First-principles data

r²SCAN gives the Mg_Ru + O_i defect complex in ruthenium (P63/mmc, #194) (supercell of 96 sites, d_pair = 1.84 Å, no host neighbors in common, CN(O–Ru) = 3) a relaxation volume change ΔV_rel on pairing of -1.5 Å³, a max. displacement of a matrix atom of 0.31 Å, a q_Bader(Mg) of 1.55 e, a minimum Mg-Ru distance of 2.56 Å, an offset Δr(Mg) from the lattice site of 0.25 Å and a q_Bader(O) of -1.07 e.